| Formula | Symmetry | Case | Theory | Calculated band-gap energy [eV] |
|---|---|---|---|---|
| VRh2Sn | I4/mmm | (100) surface, 6.0 Å film | r2SCAN meta-GGA | 0.00 |